First-principles data

Compound, Symmetry, System, Method, Remark, Strain energy [meV per atom]
PtCu, P4mm, -3% strain applied along the [100] axis, LDA, doubtful, 7.912